First-principles data

Calculations on a Zn atom (with a share of the trapped electrons; neighbours O at 1.94, 2.14 and 2.19 Å; nearest metal In at 2.58 Å; 3.68 Å from the defect) at interstitial H (charge -1; as a hydroxyl; nearest metals Ga at 2.5 Å, Ga at 2.5 Å, Zn at 2.6 Å, Zn at 3.0 Å and In at 3.3 Å) in non-crystalline InGaZnO₄ with r²SCAN (remark: a learned potential made the glass; it may ionize in a larger cell; metals trap two of the electrons, and in HSE06 such forms are almost never as stable as charge +1; includes a lasting rearrangement of the glass) yield a change in s-orbital occupation in the atomic sphere relative to the same atom in the defect-free structure of 0.12.